DFT results

Q: What does r2SCAN meta-GGA give for tetragonal AgGaGeSe₄ (#82)?
A: The magnetization M is 0.0 Bohr magnetons per atom.

Task: estimate the GW (G0W0@r2SCAN) result for triclinic CCsF₂O₃Sb (#1).
Answer: calculated energy band gap 7.2 eV